Simulation summary

## hexagonal YRh₂B (yttrium rhodium boride) [P6₂22, hexagonal]
r2SCAN results
mismatch between the filled Rh d states and copper's: 0.58 eV